Calculated properties

Compound  Space group  Case  Method  Remark  Isotropic ²⁹Si hyperfine coupling a [MHz]  Axial ²⁹Si hyperfine coupling b (A∥ = a + 2b) [MHz]
diamond cubic Si  Fd-3m  Ga_{Si}-Ga_{Si} pair, charge -1, spin 1/2, about D3d symmetry, nucleus: Si with 4 Si at 2.34 to 2.36 Å, 3.88 Å from the atom with the most spin, mean of 12 alike  PBEsol on HSE06 geometries  the isotropic part lacks core polarization  0.74  0.21
beta-Si3N4  -  Si_{N}-H_{i} pair, charge +1, spin 1/2, on the N site with 3 Si at a mean 1.74 Å, about Cs symmetry, nucleus: Si with 3 N at 1.72 to 1.75 Å and 1 Si at 2.19 Å, 2.19 Å from the atom with the most spin, mean of 2 alike  HSE06  this charge is never the stable one; the isotropic part lacks core polarization  -24.2  -4.39
4H-SiC  -  Cl_{C}-V_{Si} pair, 4H polytype, charge +1, spin 1, on the hexagonal site of Si and the quasi-cubic site of C, about Cs symmetry, nucleus: Si with 4 C at 1.83 to 1.91 Å, 3.18 Å from the atom with the most spin, mean of 2 alike  DD-PBE0 on HSE06 geometries  the isotropic part lacks core polarization  9.31  -0.24
low quartz (SiO2)  -  point defect Sc_{Si}, charge +1, spin 1, about C1 symmetry, nucleus: Si with 4 O at 1.61 to 1.66 Å, 1.66 Å from the atom with the most spin  r²SCAN on HSE06 geometries  a lower, rearranged state exists; the isotropic part lacks core polarization  21.1  0.54
zinc-blende SiGe  F-43m  vacancy of Ge next to a vacancy of Si, an ordered alloy, charge -3, spin 1/2, about C1 symmetry, nucleus: Si with 3 Ge at 2.48 to 2.60 Å and 1 Si at 2.80 Å, 4.29 Å from the atom with the most spin  DD-PBE0 on HSE06 geometries  sensitive to the k-mesh; rough, as it's sensitive to the k-mesh; the isotropic part lacks core polarization  23.4  -1.21
sinoite (Si2N2O)  -  O_{N}-V_{N} pair, charge -1, spin 1/2, about C1 symmetry, nucleus: Si with 1 O at 1.63 Å and 3 N at 1.71 to 1.73 Å, 5.26 Å from the atom with the most spin  DD-PBE0 on HSE06 geometries  the isotropic part lacks core polarization  -28.6  -2.04
wurtzite AlN  P63mc  point defect Si_{Al}, charge 0, spin 1/2, about Cs symmetry, nucleus: Si with 4 N at 1.80 to 1.89 Å, part of the defect and with the most spin  PBEsol on HSE06 geometries  this charge is never the stable one; the isotropic part lacks core polarization  -111  -14.8